{"compound": "Ti3Ni", "space_group": "Cmcm", "method": "r2SCAN", "occupation n_3d per Ti atom": 3.0, "centroid of the occupied Ti 3d PDOS (E_F = 0) [eV]": -1.52, "occupation n_3d per Ni atom": 8.8, "centroid of the occupied Ni 3d PDOS (E_F = 0) [eV]": -2.53}
{"compound": "AlCu3Pt12", "space_group": "P4/mmm, tetragonal", "method": "r2SCAN", "interband contribution to ε_2 at 0.5 eV": 132, "interband contribution to ε_2 at 0.75 eV": 81, "interband contribution to ε_2 at 1 eV": 67, "interband contribution to ε_2 at 1.25 eV": 37, "interband contribution to ε_2 at 1.5 eV": 30, "interband contribution to ε_2 at 2 eV": 21}
{"compound": "CdSr2AsP", "space_group": "Cmc21, orthorhombic", "method": "r2SCAN+rVV10", "volume [Å^3/atom]": 27.5}
{"compound": "Pd2Sc6S", "space_group": "P21/c, monoclinic", "method": "r2SCAN", "Bader partial charge averaged over Sc sites [e]": 1.21, "Bader partial charge averaged over Pd sites [e]": -2.77, "Bader partial charge averaged over S sites [e]": -1.76}
{"compound": "Sc2CuAg3", "space_group": "P4mm", "method": "r2SCAN", "interband contribution to ε_2 at 3 eV": 9.1, "interband contribution to ε_2 at 5 eV": 7.1}
{"compound": "MgIn2B2O6", "space_group": "P-1, triclinic", "method": "r2SCAN", "elastic tensor component C11 [GPa]": 290, "elastic tensor component C12 [GPa]": 79.2, "elastic tensor component C13 [GPa]": 76.0, "elastic tensor component C22 [GPa]": 174, "elastic tensor component C23 [GPa]": 54.7, "elastic tensor component C33 [GPa]": 93.5}
{"compound": "CeLa2Tl3S6", "space_group": "C2/m, monoclinic", "method": "r2SCAN+rVV10", "Bader partial charge averaged over Tl sites [e]": 0.60, "Bader partial charge averaged over La sites [e]": 1.91, "Bader partial charge averaged over Ce sites [e]": 1.87, "Bader partial charge averaged over S sites [e]": -1.24}
{"compound": "C7H8N2O3S", "space_group": "P-1, triclinic", "method": "HSE06", "computed band gap [eV]": 3.33}
{"compound": "alpha-PbF2", "method": "HSE06", "computed smallest valence-to-conduction band separation at the same k-point [eV]": 5.83, "bandgap calculated with spin–orbit coupling (SOC) [eV]": 5.20, "computed smallest direct gap including spin–orbit coupling (SOC) [eV]": 5.46, "measured": "PbF2 (cubic, Fm-3m): band gap 5.0 eV"}
{"compound": "Ga4MgLa", "space_group": "P6/mmm, hexagonal", "method": "r2SCAN", "resistivity–mean free path product along the worst axis [×10⁻¹⁶ Ω m²]": 48.0}
{"compound": "Ca2RhGa", "space_group": "R3m", "method": "r2SCAN+rVV10", "unscreened plasma energy of the conduction electrons [eV]": 4.43, "lowest unscreened intraband plasma energy over electric-field directions [eV]": 4.05, "first (lowest) plasmon energy [eV]": 7.80, "Q_LSP (−ε′/ε″) at 633 nm": 0.58, "α_s (opaque sample) [%]": 37, "light transmittance τ_v of a 10 nm layer [%]": 44}
{"compound": "BiPrTl2S4", "space_group": "P2/m, monoclinic", "method": "r2SCAN+rVV10", "ΔH_f [eV per atom]": -1.08}
{"compound": "In4Sc2O9", "space_group": "P-3c1, trigonal", "method": "r2SCAN + SOC", "valence-band spin splitting [meV]": 0.00, "k-linear spin-splitting coefficient of the valence band [eV Å]": 0.00, "conduction band spin-splitting energy [meV]": 0.00, "linear spin-splitting coefficient of the conduction band [eV Å]": 0.00}
{"compound": "MgLiFrS2", "space_group": "I-4m2, tetragonal", "method": "r2SCAN+rVV10 shifted to the HSE06 gap", "direct-transition absorption onset at α = 1 × 10⁴ cm⁻¹ [eV]": 4.29, "computed energy difference ΔE (absorption onset minus band gap) [eV]": 0.06, "direct-transition absorption onset at α = 10 × 10⁴ cm⁻¹ [eV]": 5.32, "direct contribution to the absorption coefficient at 589 nm [per μm]": 0.00, "theoretical maximum power conversion efficiency of a 0.5 μm thick solar cell from direct absorption [%]": 0.0}
{"compound": "ZnPt2Sc", "space_group": "Pmmn, orthorhombic", "method": "r2SCAN", "resistivity–mean free path product along the worst axis [×10⁻¹⁶ Ω m²]": 16.8}
{"compound": "Cs2KHfOF5", "space_group": "I4mm", "method": "r2SCAN", "computed band gap [eV]": 5.49}